According to GGA-PBEsol, NiCu2Al in R3m has a density ρ of 7.428 g cm⁻³, a mean nearest-neighbour distance of 2.472 angstrom, an a-axis lattice constant of 2.622 angstrom, a lattice constant c of 23.96 angstrom and a mean bond length between the Ni site and its 12 nearest neighbours of 2.544 angstrom. According to GGA-PBEsol, Ag12Sn3Sb in Pmm2, #25 has an a-axis lattice constant of 4.753 angstrom, a length of lattice vector b of 5.968 angstrom, a lattice constant c of 10.30 angstrom, a density ρ of 10.07 g cm⁻³, a mean nearest-neighbour distance of 2.918 angstrom and a minimum first-shell coordination distance d_min of Sb of 2.949 angstrom.